| Formula | Space group | System | Functional | Result |
|---|---|---|---|---|
| BaSrCa2Sb2O | I4mm | - | SevenNet-0 (machine-learned potential) | lowest Γ-point phonon frequency excluding acoustic modes (imaginary reported as negative) 53.09 cm⁻¹ |
| alpha-lanthanum disulfide | P2_1/c, no. 14 | - | r2SCAN meta-GGA | lowest Γ-point phonon frequency excluding acoustic modes (imaginary reported as negative) 67.82 cm⁻¹; isotropic average of the lattice thermal conductivity tensor at room temperature 3.109 W/(m·K); directionally averaged lattice thermal conductivity at room temperature without isotope scattering 3.119 W/(m·K) |
| Pt3Ag2Cu | P-3m1, no. 164 | +2% uniaxial strain along [11-20], other dimensions held | PET-MAD-S 1.6 (machine-learned potential) | lowest Γ-point phonon frequency excluding acoustic modes (imaginary reported as negative) 28.94 cm⁻¹ |
| Cs2MgI3Cl | Immm | - | DFT (PBEsol) | lowest Γ-point phonon frequency excluding acoustic modes (imaginary reported as negative) 25.39 cm⁻¹; ε∞ (isotropic average) 3.407; mean long-wavelength refractive index 1.846 |
| discandium carbide (Sc2C) | P-3m1, no. 164 | +0.5% biaxial strain in the (0001) plane | DFT (PBEsol) | lowest Γ-point phonon frequency excluding acoustic modes (imaginary reported as negative) 209.4 cm⁻¹ |
| HgZn3Se3Te | P3m1, no. 156 | - | Stillinger-Weber (force field) | lowest Γ-point phonon frequency excluding acoustic modes (imaginary reported as negative) 37.70 cm⁻¹ |
| HfTaTi2N4 | Pmm2 | - | PET-MAD-S 1.6 (machine-learned potential) | lowest Γ-point phonon frequency excluding acoustic modes (imaginary reported as negative) 148.6 cm⁻¹ |
| Pb6S2Se3Te | C2/m, no. 12 | - | DFT (PBEsol) | lowest Γ-point phonon frequency excluding acoustic modes (imaginary reported as negative) 16.51 cm⁻¹; isotropic average of the lattice thermal conductivity tensor at room temperature 0.915 W/(m·K); directionally averaged lattice thermal conductivity at room temperature without isotope scattering 0.917 W/(m·K) |
| Al4N3P | P3m1, no. 156 | at 9 GPa | DFT (PBEsol) | lowest Γ-point phonon frequency excluding acoustic modes (imaginary reported as negative) 83.31 cm⁻¹ |
| TaAu5 | C2/m, no. 12 | at 9 GPa | DFT (PBEsol) | lowest Γ-point phonon frequency excluding acoustic modes (imaginary reported as negative) 53.89 cm⁻¹ |
| Ge2Sn2S3Se | R3m, no. 160 | - | rev-vdW-DF2 | lowest Γ-point phonon frequency excluding acoustic modes (imaginary reported as negative) 42.26 cm⁻¹ |
| Na2ZrAs2 | P-3m1, no. 164 | - | DFT (PBEsol) | lowest Γ-point phonon frequency excluding acoustic modes (imaginary reported as negative) 119.5 cm⁻¹ |